First-principles data

Ti₄Al₂BiSb (Pmm2) (2 + 2 superlattice) was studied in GGA-PBE, where its mean distance from Sb to its 12 nearest neighbours equals 2.947 Å.